crystal; space group; case; method; remark; result
O interstitial near the amorphous HfO2/monolayer WS2 interface; -; 0.3 Å into the monolayer WS2 from interface 1, bonded to 3 Hf at charge +1, bonded to 3 Hf at charge -2; TASK; "one site in one model; includes a wider rearrangement of the stack; the defect moves or rebonds away from this site; not converged with the cell's size; its depth differs with its charge; the same calculation in HSE06 missed its lab check"; "Hubbard U of the defect level, U_eff, with q = 0 as the middle charge state 3.84 eV; Hubbard U of the defect level, U_eff, with q = -1 as the middle charge state -2.36 eV"
the transition state of the gas-phase protolysis Ru(CH3)Cp(CO)2 + HCl → Ru(CH3)Cl(CO)2 + CpH; -; singlet path; ωB97X-V; -; "distance between the Ru and C atoms of the bond being broken 2.34 Å; Mayer bond order of the breaking Ru–C bond 1.07; distance between the H and Cl atoms of the bond being broken 1.33 Å; Mayer bond order of the breaking H–Cl bond 0.82; r_Ru–Cl (forming bond) 2.77 Å; Mayer bond order of the developing ruthenium–chlorine bond 0.27"
gaseous C6F5; -; name: pentafluorophenyl radical; G0W0@ωB97X-D3(BJ)//ωB97X-D3(BJ); not checked against measurements; "binding energy of occupied level 13, counted from the highest, with levels of like energy grouped 18.3 eV; binding energy of occupied level 14, counted from the highest, with levels of like energy grouped 18.9 eV; binding energy of occupied level 15, counted from the highest, with levels of like energy grouped 19.8 eV; binding energy of occupied level 16, counted from the highest, with levels of like energy grouped 20.1 eV; binding energy of occupied level 17, counted from the highest, with levels of like energy grouped 20.4 eV; binding energy of occupied level 18, counted from the highest, with levels of like energy grouped 22.2 eV"
Ru(acac)3 adsorbed on Ru(10-15) precovered with 5.9 CO per nm²; -; 1.69 nm² cell, acac: acetylacetonate; RPBE//rev-vdW-DF2; the same calculation in rev-vdW-DF2 missed its lab check on clean surfaces; "surface binding energy of the adsorbate, Eb (negative if bound) 2.42 eV; shift in adsorption energy vs. the clean surface (positive if weaker) 3.87 eV"
diffusion of the pair of substitutional Mo and a vacancy on Al sites along the Σ5 (310)[001] symmetric tilt grain boundary in L12 Al3Sc; -; -; r2SCAN meta-GGA; not checked against measurements; "diffusion barrier along [001] 2.87 eV; diffusion barrier along [1-30] 4.38 eV; migration barrier along the easiest direction, referenced to bulk 0.83 eV; migration barrier in the easiest direction minus the bulk's, plus the segregation energy -1.80 eV"
diamond(111), with one H on each top C atom; -; "Cl atom (in ClMoO2; bonded to Mo) of the adsorbed product of the step C-H* + MoO2Cl2 → C-MoO2Cl* + HCl, coverage 1.14 per nm²"; HSE06 ΔSCF on r2SCAN+rVV10 geometries; "its lab check passed, but had no case like this; the product may have lower forms; less sure, as electrons probably drifted into a level that the hole pulls down"; binding energy Eb of the chlorine 2p3/2 level with respect to the vacuum level of the surface without adsorbates (calibrated to one measured line) 203.50 eV
bare TiN(100); -; "surface Ti atom (bonded to 5 N, and to C of the adsorbate; 0.1 Å below the adsorbate-free surface's top heavy atom) beside the adsorbed product of the step W(CO)6 → W(CO)5* + CO*, coverage 0.86 per nm²"; r2SCAN ΔSCF on r2SCAN+rVV10 geometries; "its lab check passed, but had no case like this; the program warned about the relaxation's electronic state; the product may have lower forms"; "EB(Ti 2p3/2) − EB(substrate Ti 2p3/2) -0.08 eV; initial-state term of ΔEB(Ti 2p3/2) relative to the substrate line -0.10 eV; Ti 2p3/2 core-level shift from the substrate line (final-state part only) 0.02 eV"
α-AlF3(01-12), six-coordinated site; -; ligand transfer F* + BBr3 → Br* + BFBr2, which hands Br to a top Al atom (originally bonded to 6 F), lateral cell area of 1.92 nm²; transition-state theory on r2SCAN+rVV10; "this method missed its lab check on barriers; the products lie above the transition state"; "log10 r (r in s⁻¹ per free site) from the gas phase at 1 Torr, 350 °C 4.0; log10 k (k in s⁻¹) at 150 °C, starting from the adsorbed state 5.7; log10 k (k in s⁻¹) at 250 °C, starting from the adsorbed state 7.2; log10 k (k in s⁻¹) at 350 °C, starting from the adsorbed state 8.1"
wurtzite GaN; P63mc; Be on Ga's site next to Si on Ga's site, charge 0, Cs symmetry, local vibrational mode: the 3rd highest of 9, mainly a stretch of N-Si; r2SCAN meta-GGA; may lie within the host's longitudinal optical band; "ω_harm 767 cm⁻¹; ω_harm (defect ²⁸Si → ³⁰Si) 762 cm⁻¹; mode wavenumber in the harmonic approximation (one N 1.79 Å from the defect's Si labelled as ¹⁵N rather than ¹⁴N) 755 cm⁻¹"
alpha-quartz GeO2; P3121; Al on Ge's site next to a vacancy of O, charge 0, spin 1/2, about C1 symmetry, nucleus: Ge with 4 O at 1.73 to 1.75 Å, 3.17 Å from the atom with the most spin; PBEsol on HSE06 geometries; -; "⁷³Ge NQCC (eQV_zz/h) 8.55 MHz; net unpaired spin inside the atomic Voronoi polyhedron 0.015 electrons"
gas-phase dissociative electron attachment e⁻ + ScPhCl2 → ScCl2⁻ + Ph; -; -; r2SCAN-D4//ωB97X-D3(BJ); not checked against measurements; thermochemical threshold at 0 K 1.94 eV
monoclinic HfO2; P21/c; Os on Hf's site, charge +2, spin 1, about C1 symmetry, nucleus: O with 1 Os at 2.01 Å and 3 Hf at 2.19 to 2.32 Å, 2.01 Å from the atom with the most spin; r2SCAN on HSE06 geometries; in a test radical the isotropic part was over 25% off the all-electron value; "isotropic hyperfine parameter a for ¹⁷O -6.19 MHz; ¹⁷O anisotropic hfi parameter (A∥ − a)/2 -3.93 MHz"
AlN(10-10) with 1 ML NH2 atop surface Al and 1 ML H atop surface N (one per site); -; "band of the Si-N stretch of NH bonded to Al and Si (mixed with the skeletal bend at Si bonded to three C and N; one mode per cell) at the reacting site after the step N-H* + SiMe3(NMe2) → N-SiMe3* + HNMe2, lateral cell size 0.9 nm²"; rev-vdW-DF2; "not checked against measurements; the product may have lower forms"; out-of-plane IR intensity per cell 61 km/mol
β-Si3N4(0001) with NH2 and NH coverages of 6.0 and 6.0 nm⁻²; -; "band of the rock of CH3 bonded to Si (the 2nd highest in wavenumber of 3 such; one mode per cell) at the reacting site after the step N-H* + SiMe3Cl → N-SiMe2Cl* + CH4, lateral cell size 1.5 nm²"; r2SCAN+rVV10; "not checked against measurements; the product may have lower forms"; out-of-plane IR intensity per cell 2.2 km/mol
Sc at the Σ5 (001) twist grain boundary in fcc Cu; -; substituting for Cu, 1.56 solute atoms per nm²; r2SCAN + Landauer transport; "this method missed its lab check on pure metals' clean boundaries; may not be converged"; "ΔRA relative to the clean boundary 0.154 fΩ m²; area-normalized resistance 0.312 fΩ m²; ⟨R⟩, average electron reflection probability 25.7 %; Landauer G/A 0.8227 ×10¹⁵ S/m²"
amorphous oxide with a metal composition of In:Ga:Zn = 2:1:3; -; "O atom (bonded to 1 In and 2 Ga; 3.11 Å from the defect) at an O vacancy (charge +2; the missing O was bonded to 2 Ga and 1 Zn; nearest metals Ga at 1.4 Å, Zn at 2.2 Å, Ga at 2.5 Å, Zn at 2.7 Å and Zn at 2.8 Å)"; r2SCAN meta-GGA; "not checked against measurements; a learned potential made the glass; includes a lasting rearrangement of the glass; without the cell's charged background, about 0.2 eV higher per unit of positive charge; with the core hole its sign may differ"; "O 1s XPS binding energy shift (initial-state approximation) referenced to the mean of all O sites in the defect-free film 0.40 eV; change in the atom's initial-state O 1s binding energy on introducing the defect 0.30 eV"
zinc-blende GaAs; -; Mg-for-Ga substitution adjacent to a vacant As site, most stable geometry for each charge state; HSE06 hybrid DFT; "the spin is unsure; a charge isn't stable at this strain"; "thermodynamic transition level ε(-1/-2) relative to the valence band maximum at a hydrostatic volumetric strain of +1.5% 1.089 eV; charge transition level ε(-1/-2) relative to the VBM at +2% biaxial strain in the (001) plane, most favorable defect orientation 0.902 eV; ε(-1/-2) − E_VBM for the lowest-energy orientation under [110] uniaxial stress at +1% strain 1.025 eV"
4H-SiC; P63mc; Mg on Si's site next to interstitial C, 4H polytype, charge +1, Cs symmetry; RPBE at r2SCAN's lattice; -; "shortest C–C bond length at the defect 1.520 Å; average Mg–C bond length over 2 bonds to the defect Mg 1.908 Å"
amorphous oxide with a metal composition of In:Ga:Zn = 2:3:1; -; "In atom (neighbours O at 2.06, 2.13, 2.13 and 2.18 Å; nearest metal Ga at 3.11 Å; 2.47 Å from the defect) at an O vacancy holding one H (charge 0; as H on metal; the missing O was bonded to 2 In and 2 Ga; nearest metals Ga at 2.0 Å, Ga at 2.0 Å, In at 2.5 Å, In at 2.5 Å and In at 3.5 Å)"; HSE06 on r2SCAN geometries; "not checked against measurements; a learned potential made the glass; this method's Ga and In couplings were 30 to 70% too small in two measured radicals; the isotropic part lacks core polarization; this form is never the stable one in HSE06"; "isotropic hyperfine constant A_iso of ¹¹⁵In 181 MHz; ¹¹⁵In HFCC (smallest-magnitude principal component) 160 MHz; ¹¹⁵In hyperfine interaction along the principal axis of second-strongest coupling 163 MHz; ¹¹⁵In HFCC (largest-magnitude principal component) 220 MHz"
amorphous InGaZnO4 with a low mass density of 5.24 g cm⁻³; -; "O atom (neighbours Ga at 1.84 Å (which has 4 O), Ga at 1.89 Å (4 O), Zn at 2.01 Å (5 O); 2.53 Å from the defect) at an O vacancy with one H 3.9 Å away (charge -1; as H on metal; the missing O was bonded to 2 In and 1 Ga; the metals nearest to the vacant site are In at 1.6 Å, In at 2.0 Å, In at 2.9 Å, In at 3.5 Å and Ga at 3.5 Å)"; LAK ΔSCF on r2SCAN geometries; "not checked against measurements; a learned potential made the glass; metals trap two of the electrons, and in HSE06 such forms are almost never as stable as charge +1; without the cell's charged background, about 0.2 eV higher per unit of positive charge"; core-electron binding energy shift ΔCEBE of O 1s from the O mean in the defect-free film 0.21 eV
Al(C2H5)F2 on Al/Ru-terminated RuAl(110); -; -; optB88-vdW//rev-vdW-DF2; the same calculation in rev-vdW-DF2 missed its lab check; "surface binding energy of the adsorbate, Eb (negative if bound) -1.79 eV; ΔE_form (ref. Al(s), CH4(g), HF(g), H2(g)) -3.34 eV"
rutile TiO2; P42/mnm; Ga on Ti's site next to interstitial H, charge -1, spin 1/2, about C1 symmetry, nucleus: Ti with 6 O at 1.95 to 2.04 Å, with the most spin; PBEsol on HSE06 geometries; "hardly checked against measurements for such a metal; much of the isotropic part may be the PAW potential's error; the orbital term is left out, and may be large"; isotropic hyperfine parameter a for ⁴⁷Ti 11.1 MHz
diamond cubic Si; Fd-3m, no. 227; substitutional Pt dopant adjacent to a substitutional Sb dopant, charge 0, spin 1/2, about Cs symmetry, nucleus: Sb with 3 Si at 2.52 to 2.53 Å and 1 Pt at 2.55 Å, part of the defect, 2.55 Å from the atom with the most spin; DD-PBE0 on HSE06 geometries; -; "¹²¹Sb nuclear quadrupole coupling constant 306 MHz; net unpaired spin inside the atomic Voronoi polyhedron 0.016 electrons"
c-In2O3; -; Ru-for-In substitution, 6-coordinate In site, mean In–O bond length 2.18 Å, spin-only moments 2 μB (charge +1) and 1 μB (charge 0); r2SCAN meta-GGA; "a real capture probably passes through an excited state; one charge would lose its carrier to a band; such barriers missed their lab check, and real ones can be far lower"; classical electron trapping barrier from configuration-coordinate potential energy curves, defect charge +1 before capture 0.34 eV
(101) surface of α-cristobalite SiO2 with 4.9 Q³ silanols/nm²; -; band of the O-H stretch of hydrogen-bonded OH bonded to Si (one mode per cell) at the reacting site after the step Hf-O-H* + Ti(OMe)4 → Hf-O-Ti(OMe)3* + MeOH (earlier: HfCl4 binds at O-H and loses Cl as HCl, then H2O replaces the grafted group's Cl with OH, releasing HCl (three times)), lateral cell size 1.6 nm²; rev-vdW-DF2; "such values missed their lab check in r2SCAN+rVV10; the product may have lower forms"; harmonic vibrational wavenumber ν̃ 2964 cm⁻¹
pristine Ir(111); -; adsorbed product of the step Ti(NMe2)4 → Ti(NMe2)3* + NMe2*, coverage 0.98 × 10¹⁴ cm⁻²; r2SCAN on r2SCAN+rVV10 geometries; the product may have lower forms; work function Φ of the adsorbate/substrate system 3.30 eV
Rh; Fm-3m, no. 225; randomly distributed substitutional Sb on Rh sites, 2.9 defects per 100 lattice sites, static lattice, directionally averaged; LDA + Kubo-Greenwood on PBEsol geometries; -; "electrical resistivity in the T → 0 limit 10.9 μΩ cm; residual resistivity per unit defect concentration 3.8 μΩ cm per % of sites"
an extra Sn atom in hydrogenated amorphous silicon carbide (SiC:H) with 42% H; -; charge 0, mean over cells' lowest sites; PBEsol on r2SCAN geometries; "not checked against measurements; the glass is a bond-switching model"; "solution energy relative to bulk Sn 1.71 eV; solution energy referenced to the isolated Sn atom -1.86 eV"
oxygen vacancy near the interface of germanium (111) with GeO2; -; site in the amorphous GeO2 film, 2.3 Å off interface 1, CN = 2 (Ge); HSE06 hybrid DFT; "one site in one model; one charge is only metastable; this method missed its lab check; includes rebonding"; mass-weighted atomic displacement on charge capture or emission, ΔQ (+2/0) 17.5 amu^½ Å
reorganized form of the bare monoclinic ZrO2 (001) facet after removal of 0.9 O/nm² and addition of 2 Cl in place of each; -; lateral cell area of 1.07 nm²; rev-vdW-DF2//r2SCAN+rVV10; -; shift of the vacuum level from the unmodified surface, relative to the potential deep in the slab 0.29 eV
(100) LiF surface; -; ligand transfer F* + SiH4 → H* + SiH3F, which hands H to a top Li atom (originally bonded to 5 F), lateral cell area of 1.18 nm²; r2SCAN+rVV10; "this method missed its lab check on barriers; no saddle was found; the product has a lower form"; "E(TS) − E(adsorbed state) 3.74 eV; overall barrier height with desorption, max(Ej − Ei) for state j after state i 3.74 eV"
cubic SrTiO3; Pm-3m, no. 221; Cd-for-Sr substitution; HSE06 hybrid DFT; -; q_min (lowest stable charge state) 0.00 e